DFT results

- O vacancy with 2 N in place of 2 O beside it near the interface of amorphous Al2O3 on bixbyite In2O3(001), in bixbyite In2O3, 0.0 Å from interface 1: TASK (remark: one site in one model; involves a charge at which two N have bonded as N2 or its anion; includes a wider rearrangement of the stack; the same calculation in HSE06 missed its lab check) transition level above valence band of bixbyite In2O3 (+6/+4) 0.45 eV